{"compound": "Sr4SiTeSe", "space_group": "I212121, #24", "method": "G₀W₀@r2SCAN (with r2SCAN's spin-orbit coupling added)", "computed lowest direct G₀W₀ quasiparticle gap including SOC [eV]": 1.62, "computed G0W0+SOC direct–fundamental gap difference [eV]": 0.00}